[optB88-vdW//rev-vdW-DF2] *Al(CH3CH(CH2)CH3)2 + *CuI → *Al(CH3CH(CH2)CH3)2I + *Cu over θ-CuAl2(001) (Al-terminated) (remark: this method puts whole depositions too far uphill; the surface itself rearranges): reaction energy for separately adsorbed reactants and products = 0.03 eV
[rev-vdW-DF2] the reaction HN(CH3)2* → CH3NHCH2* + H* on Ru(0001) (remark: not checked against measurements): reaction energy for separately adsorbed reactants and products = -0.34 eV
[RPBE//rev-vdW-DF2] bond scission of adsorbed MoO2I2 that gives MoO2I* and I* on molybdenum (110) (remark: this method puts whole depositions too far uphill; a bond is so stretched that an adsorbate may be little more than its pieces): reaction energy for separately adsorbed reactants and products = -0.38 eV
[optB88-vdW//rev-vdW-DF2] decomposition of adsorbed CH3C(CH2)CH2 to adsorbed CH3C(CH)CH2 and adsorbed H on the nitrogen-terminated (10-11) face of ε-TaN (remark: not checked against measurements): reaction energy for separately adsorbed reactants and products = -0.70 eV
[r2SCAN+rVV10] non-crystalline SiO2 with 4.1 surface OH groups per square nanometer, reaction [C4H9O3P]H* + Hf(OtBu)4 → [C4H9O3P]Hf(OtBu)3* + tBuOH (Hf(OtBu)4 = tetrakis(tert-butoxo)hafnium) at a full inhibitor layer of butylphosphonic acid (bound by BuPO3H2 + OH* → PC4H10O3* + H2O; 3.4 per nm²), less one molecule per cell,, 1.45 nm² cell (remark: not checked against measurements; a chelated product may be lower; one patch of a glass that a learned potential made; the slab has a lower form): energy of the adsorbed products relative to the separated reactants = -2.19 eV, ΔE_rxn (separated reactants → separated products) = -1.35 eV
[RPBE//rev-vdW-DF2] bond scission in CCCCC* to give CCCC* and a carbon adatom on the Si-terminated IrSi(011) facet (axes ordered b < a < c) (remark: not checked against measurements): reaction energy for separately adsorbed reactants and products = 0.77 eV
[RPBE//r2SCAN+rVV10] W (110), bare, reaction C3H9Si* + H2O → C3H10OSi + H* at a full inhibitor layer of chlorotrimethylsilane (bound by SiMe3Cl → SiC3H9* + Cl*; 2.0 per nm²), 1.48 nm² cell (remark: r2SCAN+rVV10 missed its lab check on layers' densities and losses): energy of the adsorbed products relative to the separated reactants = -1.25 eV, ΔE_rxn (separated reactants → separated products) = -1.34 eV, gaseous product desorption energy = -0.09 eV
[rev-vdW-DF2//r2SCAN+rVV10] Cu (111), bare, reaction [C2H5O]* + HfCl4 → Cl* + [C2H5O]HfCl3 at a full inhibitor layer of ethanol (bound by EtOH → C2H5O* + ½ H2; 4.7 per nm²), 1.48 nm² cell (remark: not checked against measurements): energy of the adsorbed products relative to the separated reactants = -1.55 eV, ΔE_rxn (separated reactants → separated products) = -0.94 eV